cubic MnPtAs (space group F-43m, No. 216), spins ferromagnetic by DFT (PBEsol) -> density of states within about 0.4 eV of the Fermi energy 0.304 states/eV per atom, spin polarization near the Fermi level 80.32 %, largest single-site spin moment (m_max) 3.733 μB
orthorhombic Ba2LaAg3O7 (space group Pmmm, No. 47) by DFT (PBEsol) -> density of states within about 0.4 eV of the Fermi energy 0.209 states/eV per atom
hexagonal Ta5As6 (space group P6_3/mcm, No. 193) by revPBE -> density of states within about 0.4 eV of the Fermi energy 0.484 states/eV per atom
orthorhombic Mo2RuCuAl8 (space group Pmm2, No. 25), +2% biaxial strain in the (001) plane, other dimensions held by DFT (PBEsol) -> density of states within about 0.4 eV of the Fermi energy 0.485 states/eV per atom, E_strained − E_unstrained 13.35 meV/atom, mean in-plane stress (negative in compression) 5.898 GPa